Formula & System & Method & Remark & Mo Bader charge (ground state) [e] & Bader charge of Mo with the core hole (hole charge included) [e] & Range of initial-state Mo 3d5/2 core-level shifts among like atoms (max − min) [eV] \\
\hline
uncovered (110) face of molybdenum & surface Mo atom (bonded to 10 Mo, and to 2 C of the adsorbate; 0.1 Å above the adsorbate-free surface's top heavy atom; one of 3 alike) beside the adsorbed product of the step CoCp2 → Co(C5H5)* + C5H5*, surface coverage 0.89 nm⁻² & r2SCAN on r2SCAN+rVV10 geometries & the product may have lower forms & 0.19 & -0.26 & 0.22 \\